{"formula": "underdense amorphous InGaZnO₄ of density 4.75 g/cm³", "case": "O atom (bonded to 2 In, 1 Ga and 1 Zn at 1.85 to 2.47 Å), defect-free quenched configuration #1", "xc": "r2SCAN", "remark": "such values missed their lab check; a learned potential made the glass", "oxygen-17 quadrupolar coupling C_Q [MHz]": -3.19, "asymmetry ηQ of the quadrupole coupling tensor": 0.62}
{"formula": "α-quartz SiO₂", "case": "complex formed by an O interstitial and an O interstitial (Oᵢ–Oᵢ), charge -2, atom: O with 1 O at 1.48 Å and 1 Si at 1.76 Å, part of the defect", "xc": "HSE06 ΔSCF on r2SCAN geometries", "remark": "such values missed their lab check", "O 1s core-level shift relative to the perfect crystal [eV]": -3.03}